Computed values

Calculations on orthorhombic Fe4Zr2ScGe4 (space group Immm) with r2SCAN yield a shortest Fe–Ge distance of 2.42 Å, a shortest Zr–Ge distance of 2.82 Å and a shortest Sc–Ge distance of 2.85 Å.
With r2SCAN, we obtain for hexagonal Sr3C3Te (space group P-6m2) an electron density-of-states effective mass of 2.6 m_e, a N_c at 300 K of 1.1e+20 cm⁻³, a ΔE to next CB of 0.92 eV, a m_h of 0.72 m_e, a m_h* (DOS) of 1.1 m_e and an effective DOS N_v (T = 300 K) of 2.8e+19 cm⁻³.
Calculations on orthorhombic InTaRh2 (space group Pmmm) with r2SCAN yield a shortest Rh–Ta distance of 2.74 Å and a shortest Rh–In distance of 2.83 Å.
Calculations on monoclinic CoTlCsCl6 (space group C2) with r2SCAN+U+rVV10 yield a size of the spin moment per cobalt atom with spin-orbit interaction included of 2.68 μB.
Calculations on rhombohedral Cu9YCa2 (space group R-3m) with r2SCAN yield a mean Ca Bader volume of 13.3 Å3, a mean Y Bader volume of 15.7 Å3 and a mean Cu Bader volume of 16.2 Å3.
Calculations on Rb2MoOF5 (space group I4mm) with HSE06 yield a calculated minimum vertical gap between the valence and conduction bands of 3.30 eV.
With r2SCAN, we obtain for triclinic Pt2Pd7Fe2 (space group P-1) a D(E_F) with spin-orbit interaction of 0.66 per eV per atom.
Calculations on Ba3Lu2MoO9 (space group P-3m1) with r2SCAN shifted to the HSE06 gap yield a RI at 589 nm (polarization ⊥ c) of 2.21 and a refractive index n_c at 589 nm of 2.22.